gaseous Si(iBu)F2⁺, singlet, cation of: difluoro(isobutyl)silicon by ωB97X-D3(BJ) -> net atomic charge of silicon in the Hirshfeld scheme 0.75 e, Hirshfeld charge on the isobutyl ligand 0.49 e, Hirshfeld net atomic charge on each fluorine -0.12 e
amorphous In-Ga-Zn-O (In:Ga:Zn = 1:2:1), O atom (bonded to 1 In, 1 Ga and 1 Zn; 2.55 Å from the defect) at an O vacancy holding one H (charge -1; as H on metal; the missing O was bonded to 3 Ga; nearest metals In at 1.6 Å, Zn at 1.7 Å, In at 2.6 Å, Ga at 2.7 Å and Zn at 3.9 Å) by r²SCAN (remark: such values missed their lab check; a learned potential made the glass; metals trap two of the electrons, and in HSE06 such forms are almost never as stable as charge +1; the sign means little, as η is near 1) -> nuclear quadrupole coupling constant C_Q of ¹⁷O 5.18 MHz, quadrupole asymmetry parameter η 0.92
Sc in place of Ga paired with a vacancy of N at the 180° domain wall on (21-30) in wurtzite GaN, an IDB* with a kink every 2½ cells, whose step moves those kinks, charge +1, defect at (0.333, 0.667, 0) and (-0.333, 0.333, 0) of the non-polar parent's cell, one defect per 87 Å² of wall by r²SCAN+rVV10 (remark: not checked against measurements; uncorrected for its images' field, which can attract the wall) -> defect–domain-wall binding energy (positive = attractive) 0.486 eV, magnitude of the defect energy difference between the two domains 0.000 eV
gaseous GaFCl2, name: dichlorofluorogallium by ωB97M-V//ωB97X-D3(BJ) -> Ga 4s component of the MO hosting the attached electron after geometry relaxation of the anion 39 %, Cl 3p component of the MO hosting the attached electron after geometry relaxation of the anion 25 %, Ga 4p component of the MO hosting the attached electron after geometry relaxation of the anion 21 %, F 2p component of the MO hosting the attached electron after geometry relaxation of the anion 6 %, residual weight of the relaxed anion's extra-electron orbital after projecting out the occupied free-atom shells 8 %, √⟨r²⟩ of the excess-electron orbital at the anion's equilibrium structure 2.0 Å
bare Ru(0001) surface, p-toluidine adsorbed, A = 1.01 nm² per cell by r²SCAN+rVV10 -> molecular ΔE_ads (negative for binding) -3.61 eV
sphalerite (ZnS), (Na_Zn–H_i) defect complex, charge 0, C3v symmetry, atom: the defect's Na, with 6 S, 1 H and 3 Zn as neighbours by r²SCAN -> maximum eigenvalue of the atom's 3×3 on-site Hessian block (all other atoms frozen) 6.56 eV/Å², middle eigenvalue of the on-site force-constant matrix with all other atoms held fixed 6.53 eV/Å², smallest eigenvalue of the on-site force-constant matrix with all other atoms held fixed 2.24 eV/Å²
reaction Sc(cyclo[CCHCHCHCH])(Me-amd)(Cp)* → Sc(Me-amd)(Cp)* + cyclo[CCHCHCHCH]* on Al/Sc-terminated Al3Sc(111), Me-amd: N,N'-dimethylacetamidinate by harmonic transition-state theory on r²SCAN+rVV10//rev-vdW-DF2 (remark: the same calculation in rev-vdW-DF2 missed its lab check on barriers) -> log10 k_fwd (s⁻¹) at 200 °C 6.8, log10 k_fwd (s⁻¹) at 300 °C 7.7, log10 k_fwd (s⁻¹) at 400 °C 8.4, log10 of the reverse rate coefficient in s⁻¹ per surface site at 300 °C, for unit coverages of the reacting species 7.9
NiP3 (Im-3, no. 204) by r²SCAN+rVV10//rev-vdW-DF2 (remark: not checked against measurements) -> formation enthalpy at 298 K including harmonic vibrational contributions, with solid Ni and black phosphorus as reference states -0.345 eV/atom
Mo, (Ni_Mo–V_Mo) defect complex, at the energy minimum of the migration path by RPBE (remark: the same calculation in PBEsol missed its lab check) -> lowest eigenvalue of the elastic dipole tensor (positive for lattice expansion) -15.3 eV, middle principal value of the elastic dipole tensor P_ij (positive = expands the crystal) -14.7 eV, highest principal component of the elastic dipole tensor, P_max (positive for expansion of the host) -14.7 eV
reactant complex of the gas-phase abstraction Ru(CH2CHCHCH2)(PhEt) + OH → Ru(cyclo[C(CH2CH2)CHCHCHCHCH])(CH2CHCHCH2) + H2O, doublet; PhEt: ethylbenzene by ωB97X-D3(BJ) -> S − ΣS(free reactants) at 298 K, 1 bar -119.7 J/(mol K), additional inter-reactant Ru–O bond distance 1.94 Å, Ru–O Mayer BO (additional inter-reactant bond) 0.81, total Hirshfeld charge of the reactant 1 fragment 0.30 e, N_α − N_β on the first reactant fragment 0.97
the aqueous conversion of [VO2(C4H6O6)(H2O)3]⁺ (distorted octahedral, singlet, ligand bound by 1 carboxyl O, protonated at alcohol O ×2 and carboxyl O ×2) to [VO(C4H5O6)(OH)(H2O)2]⁺ (trigonal bipyramidal, singlet, ligand bound by 1 alcohol O, protonated at alcohol O and carboxyl O ×2), balanced by liquid water; ligand, in any protonation state: L-tartrate by r²SCAN-D4/SMD//B3LYP-D4 with no outer waters (remark: not checked against measurements) -> ΔG⦵ at 25 °C -10.6 kJ mol⁻¹
Ni(111) + 4.8 Cl/nm² (adsorbed on the bare surface), surface area of 0.62 nm² per cell by r²SCAN+rVV10 (remark: its electronic state is in doubt) -> initial mean Bader charge of surface Ni later bonded to 1 added Cl -0.04 e, mean net atomic charge (Bader) after modification, surface Ni with 1 added Cl neighbours 0.14 e, starting mean length of the surviving Ni–Ni back bonds at surface Ni to which 1 added Cl will be bonded 2.446 Å, mean bond distance from surface Ni carrying 1 added Cl to its back-bonded Ni neighbors, intact bonds, after modification 2.453 Å
amorphous In-Ga-Zn-O (In:Ga:Zn = 5:1:3), O atom (neighbours Zn at 1.99 Å (which has 4 O), In at 2.13 Å (6 O), In at 2.21 Å (5 O), In at 2.31 Å (6 O)), non-defective cell, melt-quench realization 2 by r²SCAN ΔSCF (remark: not checked against measurements; a learned potential made the glass) -> XPS chemical shift ΔE_b of the O 1s level relative to its mean in the defect-free film -0.27 eV
gaseous IrCp(CO)(py), name: carbonyl(cyclopentadienyl)(pyridine)iridium by r²SCAN-D4//ωB97X-D3(BJ) (remark: not checked against measurements) -> ionisation energy (vertical) 6.02 eV, adiabatic ionisation potential (AIP) 5.95 eV, vertical electron affinity 0.21 eV, AEA 0.56 eV, E(neutral) − E(anion) at the anion's equilibrium geometry 0.64 eV
bare β-Ga2O3(010), reaction GaCl3(CO)2* + 3 H* (on O) → Ga vacancy holding 3 H + GaCl3(CO)2(g) at a top Ga atom (originally bonded to 3 O), 1.37 nm² cell by rev-vdW-DF2//r²SCAN+rVV10 (remark: not checked against measurements; a state may be metastable; the surface is metastable, as it has a lower form) -> E_des(etch product) 2.42 eV
the reaction Ni(acac)* → Ni* + acac* on Al/Ni-terminated NiAl(110), acac: acetylacetonate by harmonic transition-state theory on optB88-vdW//rev-vdW-DF2 (remark: the same calculation in rev-vdW-DF2 missed its lab check on barriers) -> log10 k_fwd (s⁻¹) at 200 °C 6.9, log10 k_fwd (s⁻¹) at 300 °C 7.9, log10 k_fwd (s⁻¹) at 400 °C 8.7, log10 of the reverse rate coefficient in s⁻¹ per surface site at 300 °C, for unit coverages of the reacting species 9.3